| crystal | system | method | remark | energy relative to the AbBcA BcAaB stacking [meV per unit cell] |
|---|---|---|---|---|
| bilayer of α-In2Se3-type In2Te3 (fourfold side up) on α-In2Se3-type In2Te3 (fourfold side down) in AbBcA CaBbC stacking | sites labeled bottom to top, uppercase for anions and lowercase for cations | HSE06-D3(BJ) on r2SCAN+rVV10 geometries | not checked against measurements; a layer's own planes slip at some shifts, so it may keep its form only by symmetry; sensitive to the layer spacing, which this method didn't relax | 40.69 |